PET-MAD-S 1.6+D3(BJ) (machine-learned potential) gives VAgLiKTe4 (I-4) a volume of 31.4 Å³ per atom. DFT-r2SCAN predicts that Pb2BaBr5Cl (Cm) has a calculated band gap of 3.68 eV. PET-OMat-S (machine-learned potential) gives SnPd2La2 (Immm) (remark: without LO-TO splitting) a highest zone-center phonon of 144 cm⁻¹. r2SCAN-L gives Pd4Mo (I4/m) (+1% biaxial strain in the (001) plane) a density of states within about 0.2 eV of the Fermi level of 0.842 states/eV per atom, an energy relative to the unstrained cell of 1.907 meV/atom and a mean in-plane stress, positive in tension of 1.989 GPa. RPA@r2SCAN gives Li2SOH2 (Pmn21) an energy of mixing from LiOH and LiSH in the Ama2 structure of 25.17 meV/atom. PET-MAD-S 1.6 (machine-learned potential) predicts that TiTaNbRu3 (P3m1) (remark: without LO-TO splitting) has a highest zone-center phonon of 233 cm⁻¹. MACE-MPA-0 (machine-learned potential) gives Co3Fe2Mn (P4/mmm) (-1.2% biaxial strain in the (110) plane) an energy relative to the unstrained cell of 4.429 meV/atom and a mean in-plane stress, positive in tension of -5.142 GPa. DFT-r2SCAN predicts that Al3Ru (Pm-3n) has a bulk modulus of 158 GPa. DFT-PBEsol gives Sc3InO6 (P-3m1) an elastic Debye temperature of 537.8 K. r2SCAN+D3(BJ) predicts that SrGaN (P4/nmm) (-2% uniaxial strain along [100]) has a density of states within about 0.2 eV of the Fermi level of 0.167 states/eV per atom, an energy relative to the unstrained cell of 2.105 meV/atom and a uniaxial stress, positive in tension of -1.850 GPa. r2SCAN+rVV10 gives SnSiTe3 (P-31m) a formation energy of -0.19 eV per atom. GW (G₀W₀@r2SCAN) predicts that InGaY4P6 (Cm) has a calculated band gap of 0.54 eV. HISS gives RuNiPd8V2 (C2/m) (+0.8% uniaxial strain along [010]) a density of states within about 0.4 eV of the Fermi level of 0.613 states/eV per atom. DFT-r2SCAN predicts that Sn3Os2FeNb3Li3 (Imm2) (remark: doubtful) has a hole mass (harmonic mean over directions) of 0.624 m_e. DFT-HSE06 gives AlPt2Ge (Pmc21) a volume of 15.8 Å³ per atom. DFT-HSE06 predicts that RbPbH2 (C2) has a formation energy of -0.04 eV per atom.